formula; symmetry; case; functional; remark; specific surface energy [J m-2]; observed
ordered Hg₀.₇₅Cd₀.₂₅S; I-42m; (001) facet, a half-occupied layer of Hg termination above 2 S; r²SCAN+rVV10; -; 0.32; -
Sr5YSe6; C2/m; (010) surface, ending in 2 Sr over 2 Se; r²SCAN+rVV10; -; 0.88; -
NdNi₂Si₂; I4/mmm; (101) facet, Si termination above Ni; r2SCAN; -; 1.70; -
ScWO₄; Cmmm; (111) facet, 2 O termination above ScW; r²SCAN+U; -; 1.30; -
Sc4AgGaAl2; R-3m; (0001) surface, ending in half a plane of Ag over Sc; r2SCAN; -; 1.34; -
CuNbO₃; C2/m; (110) facet, O termination above O and Cu; r2SCAN; -; 0.63; -
sphalerite ZnSe; -; (100) facet, a half-occupied layer of Zn termination above Se; r2SCAN; -; 0.60; ZnSe (F-43m): surface energy = 0.6 J/m² ((110) face, fracture energy, fracture experiments)
Rb₂SiAs₂; Ibam; (110) facet, Rb termination above As; r²SCAN+rVV10; The ionisation energy lies outside the usual range, so it may be wrong; 0.28; -